Computed values

Crystal, Symmetry, Theory, Result
V5B2Sb, I4/mcm, DFT (r2SCAN), absolute value of the spin moment μ_S at the V site (SOC included) 0.15 μ_B
NpP2O6F2, C2/m, r2SCAN+rVV10, absolute value of the spin moment μ_S at the Np site (SOC included) 2.47 μ_B
Cs3Li2UBr9, P-3m1, r2SCAN+U, absolute value of the spin moment μ_S at the U site (SOC included) 1.85 μ_B; total spin moment (SOC included) 1.90 μB per formula unit
CrMnFeSb, F-43m, DFT (r2SCAN), absolute value of the spin moment μ_S at the Cr site (SOC included) 3.10 μ_B; absolute value of the spin moment μ_S at the Mn site (SOC included) 3.64 μ_B; absolute value of the spin moment μ_S at the Fe site (SOC included) 1.65 μ_B; total spin moment (SOC included) 2.00 μB per formula unit
La8GaBi5, I-4, r2SCAN+rVV10, absolute value of the spin moment μ_S at the La site (SOC included) 0.19 μ_B; total spin moment (SOC included) 3.57 μB per formula unit
ZrTiAuIn, P4mm, DFT (r2SCAN), absolute value of the spin moment μ_S at the Ti site (SOC included) 0.75 μ_B; total spin moment (SOC included) 0.82 μB per formula unit
Fe3Pu(BO3)4, C2, r2SCAN+U, absolute value of the spin moment μ_S at the Fe site (SOC included) 4.01 μ_B; absolute value of the spin moment μ_S at the Pu site (SOC included) 4.26 μ_B
Co2Pt, I4/mmm, DFT (r2SCAN), absolute value of the spin moment μ_S at the Co site (SOC included) 2.05 μ_B; absolute value of the spin moment μ_S at the Pt site (SOC included) 0.32 μ_B; total spin moment (SOC included) 4.17 μB per formula unit
Cs3NaNp2Te6, C2/m, r2SCAN+rVV10, absolute value of the spin moment μ_S at the Np site (SOC included) 3.11 μ_B
Fe3CrSn2(PO4)6, R3, r2SCAN+U, absolute value of the spin moment μ_S at the Fe site (SOC included) 3.98 μ_B; absolute value of the spin moment μ_S at the Cr site (SOC included) 2.35 μ_B; total spin moment (SOC included) 2.00 μB per formula unit
WTe2Cl6, P21/c, r2SCAN+U+rVV10, absolute value of the spin moment μ_S at the W site (SOC included) 0.60 μ_B
VNi6Ir2, C2/m, DFT (r2SCAN), absolute value of the spin moment μ_S at the V site (SOC included) 0.34 μ_B; absolute value of the spin moment μ_S at the Ni site (SOC included) 0.62 μ_B; absolute value of the spin moment μ_S at the Ir site (SOC included) 0.29 μ_B; total spin moment (SOC included) 3.61 μB per formula unit
LiTl2CoF6, Immm, r2SCAN+U, absolute value of the spin moment μ_S at the Co site (SOC included) 3.13 μ_B
TlMnAlF6, P312, r2SCAN+U, absolute value of the spin moment μ_S at the Mn site (SOC included) 4.27 μ_B; total spin moment (SOC included) 5.00 μB per formula unit
Mn2Pd3Au4, C2/m, DFT (r2SCAN), absolute value of the spin moment μ_S at the Mn site (SOC included) 4.21 μ_B
WFe14Si, Cmmm, DFT (r2SCAN), absolute value of the spin moment μ_S at the W site (SOC included) 0.53 μ_B; total spin moment (SOC included) 34.37 μB per formula unit
Ca2RhIrSb2, Ibam, DFT (r2SCAN), absolute value of the spin moment μ_S at the Rh site (SOC included) 0.22 μ_B
CsVIO6, P312, DFT (r2SCAN), absolute value of the spin moment μ_S at the V site (SOC included) 0.70 μ_B
Cs2TlTcCl6, Fm-3m, r2SCAN+rVV10, absolute value of the spin moment μ_S at the Tc site (SOC included) 1.43 μ_B
GdThB8, Cmmm, DFT (r2SCAN), absolute value of the spin moment μ_S at the Gd site (SOC included) 6.95 μ_B
NaPuCl6, P-31m, r2SCAN+rVV10, absolute value of the spin moment μ_S at the Pu site (SOC included) 2.96 μ_B
Tl4CrPu3S8, R-3m, r2SCAN+rVV10, absolute value of the spin moment μ_S at the Cr site (SOC included) 3.08 μ_B; absolute value of the spin moment μ_S at the Pu site (SOC included) 4.46 μ_B; total spin moment (SOC included) 17.53 μB per formula unit
MoRh3Pt12, P4/mmm, DFT (r2SCAN), absolute value of the spin moment μ_S at the Mo site (SOC included) 0.33 μ_B; absolute value of the spin moment μ_S at the Rh site (SOC included) 0.06 μ_B; absolute value of the spin moment μ_S at the Pt site (SOC included) 0.02 μ_B; total spin moment (SOC included) 0.02 μB per formula unit
LiPb2OsO6, I4/m, DFT (r2SCAN), absolute value of the spin moment μ_S at the Os site (SOC included) 0.32 μ_B
TiMn2Pt8, C2/m, DFT (r2SCAN), absolute value of the spin moment μ_S at the Mn site (SOC included) 3.98 μ_B
OsCl3F, Pmma, r2SCAN+rVV10, absolute value of the spin moment μ_S at the Os site (SOC included) 0.82 μ_B; absolute value of the spin moment μ_S at the F site (SOC included) 0.15 μ_B
HfTiCu2, Pmmn, DFT (r2SCAN), absolute value of the spin moment μ_S at the Hf site (SOC included) 0.18 μ_B; absolute value of the spin moment μ_S at the Ti site (SOC included) 0.81 μ_B; total spin moment (SOC included) 1.53 μB per formula unit
FeSb2O4, P42/m, r2SCAN+U, absolute value of the spin moment μ_S at the Fe site (SOC included) 3.43 μ_B
K2PaPuO6, P4/mmm, r2SCAN+U, absolute value of the spin moment μ_S at the Pu site (SOC included) 2.59 μ_B
TaVW2S8, Pmm2, r2SCAN+rVV10, absolute value of the spin moment μ_S at the V site (SOC included) 0.64 μ_B
Ce2YbPdPt2Sn3, Amm2, DFT (r2SCAN), absolute value of the spin moment μ_S at the Ce site (SOC included) 0.87 μ_B; absolute value of the spin moment μ_S at the Yb site (SOC included) 0.16 μ_B
RbGdAgTe3, Cmcm, r2SCAN+rVV10, absolute value of the spin moment μ_S at the Gd site (SOC included) 7.01 μ_B; total spin moment (SOC included) 6.79 μB per formula unit